Calculated properties

An O atom (bonded to 2 In and 1 Zn; 3.36 Å from the defect) at an O vacancy (charge +2; the missing O was bonded to 2 In and 1 Ga; nearest metals Ga at 2.1 Å, In at 2.4 Å, In at 2.8 Å, Ga at 3.5 Å and In at 3.8 Å) in a-InGaZnO₄ (cooling rate 270 K/ps) was studied in HSE06 on r2SCAN geometries (remark: such values missed their lab check; a learned potential made the glass; includes a lasting rearrangement of the glass), where its nuclear quadrupole coupling constant C_Q of ¹⁷O equals 6.05 MHz.